First-principles data

1. RbK3Ge2I8 [Amm2, orthorhombic]: r2SCAN (remark: doubtful: the cell and its end members may not have kept one structure) mixing enthalpy with respect to I4/mmm Rb2GeI4 and I4/mmm K2GeI4 0.595 meV per atom